Computed values

compound & space group & system & theory & remark & result \\
\hline
AlMe2(OiPr) adsorbed on fluorinated bixbyite In2O3(111), with 3.4 bridging F per nm² & - & coverage 0.56 per nm², reacted: split into AlC4H10O (on F, In and O) and CH3 (on O), 1 Al-C bond opened & r2SCAN+rVV10 & not checked against measurements; electrons probably enter the slab's conduction band, so it's sensitive to the cell and method; counts from the monomer, though the vapour can be largely dimers; other products may be lower & adsorption energy of the reacted state relative to the gas-phase molecule (negative if exothermic) -3.33 eV \\
HfZrO$_{4}$ (HZO) & Pc & F-for-O substitution complexed with an Al-for-Zr substitution, polar orthorhombic phase, Hf and Zr in alternate (001) planes, charge -1, spin 1/2, on the O site with 1 Hf and 2 Zr at a mean 2.11 Å, about C1 symmetry, nucleus: Hf with 7 O at 2.05 to 2.28 Å, 3.29 Å from the atom with the most spin & HSE06 & hardly checked against measurements for such a metal; the isotropic part lacks core polarization & ¹⁷⁷Hf Fermi contact hyperfine interaction -10.1 MHz; dipolar ¹⁷⁷Hf hyperfine coupling constant T (A∥ = a$_{iso}$ + 2T) 3.69 MHz \\
polar Pca2₁ ZrO$_{2}$ containing Zn on 3.12% of cation sites together with compensating O-site vacancies on 1.56% of O sites & - & ε = +2% (biaxial), (111) film, Zr$_{31}$ZnO$_{63}$ SQS supercell, uniform P reversal along the tetragonal-mediated path & r2SCAN+rVV10 & - & average anion displacement relative to the cations 0.478 Å; effective charge per anion over the polarisation reversal path -1.96 e \\
diamond-cubic germanium & - & interstitial O atom complexed with N at a substitutional site, at the measured lattice, charge 0, spin 1/2, about C1 symmetry, nucleus: Ge with 4 Ge at 2.45 Å, 6.17 Å from the atom with the most spin & PBEsol on HSE06 geometries & - & Voronoi atomic spin population ρ 0.019 electrons \\
P at the Σ9 (114)[1-10] symmetric tilt grain boundary in bcc W & - & interstitial, 1.17 solute atoms per nm² & r2SCAN + Landauer transport & this method missed its lab check on pure metals' clean boundaries; may not be converged & solute-induced increase in specific grain boundary resistance 0.1 fΩ m²; RA 1.42 fΩ m²; mean electron reflection probability 55.3 %; Landauer conductance divided by cross-sectional area 0.3886 ×10¹⁵ S/m² \\
cubic NbN (niobium nitride) & Fm$\bar{3}$m & relaxed shear on the (110) plane in the [1$\bar{1}$0] direction at a fixed hydrostatic pressure of −2 GPa, stress and strain measured from equilibrium at that pressure & r2SCAN & in r2SCAN the structure is unstable, or nearly so, even before it's strained & ΔH$_{strain}$ at 1.4% shear strain 1.8 meV atom⁻¹; ΔH$_{strain}$ at 3.5% shear strain 10.7 meV atom⁻¹; ΔH$_{strain}$ at 7% shear strain 40.1 meV atom⁻¹; ΔH$_{strain}$ at 10.5% shear strain 84.9 meV atom⁻¹; ΔH$_{strain}$ at 14% shear strain 138.6 meV atom⁻¹; ΔH$_{strain}$ at 17.5% shear strain 195.9 meV atom⁻¹ \\
(101) surface of α-cristobalite SiO$_{2}$ with 4.9 Q³ silanols/nm² & - & band of the torsion of OH bonded to Si (mixed with the wag of NH2 bonded to N and Ru; one mode per cell) at the reacting site after the step O-Ru(EtCp)* + N2H4 → O-Ru(NHNH2)* + EtCpH (earlier: Ru(EtCp)(dmpd) binds at O-H and loses dmpd as Hdmpd; dmpd = 2,4-dimethylpentadienyl), supercell cross-section 1.6 nm² & r2SCAN+rVV10 & the product may have lower forms & band composition (share of the assigned motion) 51 % \\
orthorhombic TaIr & Pmma & J ∥ [010] on (101), single crystal, Fuchs-Sondheimer-type diffuse surfaces with p = 0 & PBEsol + a Boltzmann size-effect model & not checked against measurements; its bulk resistivity comes from a calculation that missed its lab check; the lattice has imaginary phonons at 295 K in one or more functionals & ρ(295 K) of a square wire, w = h = 5 nm 33.1 uOhm cm; ρ(295 K) of a square wire, w = h = 10 nm 29.2 uOhm cm; ρ(295 K) of a square wire, w = h = 20 nm 27.2 uOhm cm \\
pristine Ir(111) & - & band of the antisymmetric N-C stretch of CH3 bonded to N (mixed with the rock of CH3 bonded to N; the higher in wavenumber of 2 such; one mode per cell) at the reacting site before the step SiMe3* → SiMe2* + Me* (earlier: SiMe3(NMe2) dissociates at its bond to NMe2), supercell cross-section 1.0 nm² & r2SCAN+rVV10 & - & bond length averaged over the stretching bonds 1.470 Å; Cartesian interatomic force constant along the bond 17.5 eV/Å²; band composition (share of the assigned motion) 54 % \\
an O vacancy with added H near the interface of orthorhombic HfO2(100) on amorphous SiO2 & - & 0.3 Å into the orthorhombic HfO2 from interface 1 & r2SCAN & one site in one model; shallow levels aren't counted; the passivant doesn't stay bonded at the defect; includes a wider rearrangement of the stack; its depth differs with its charge & q$_{stable}$ at E$_{F}$ = E$_{VBM}$ of orthorhombic HfO$_{2}$ 3 e; stable charge state (E$_{F}$ at CBM of orthorhombic HfO$_{2}$) -1 e \\
WSSe bilayer (SWSe/SeWS from the bottom) at the half-way registry between AbA BcB and AbA CaC & - & anion sites in capitals, lowest plane first, at a biaxial strain of +2% & HSE06-D3(BJ) on r2SCAN+rVV10 geometries & not checked against measurements; sensitive to the layer spacing, which this method didn't relax & energy measured from that of the AbA BcB registry 28.54 meV per unit cell \\
reaction Ni(CH2CHCH2)(Cp)* → Ni(cyclo[CCHCHCHCH])(CH2CHCH2)* + H* on Ni/Si-terminated NiSi(111) precovered with 2.6 Si per nm² & - & cell cross-section 1.16 nm^2 & optB88-vdW//rev-vdW-DF2 & the same calculation in rev-vdW-DF2 missed its lab check on clean surfaces' barriers & forward activation barrier from the adsorbed reactant 1.47 eV; apparent activation barrier, referenced to the gas-phase reactant -0.50 eV \\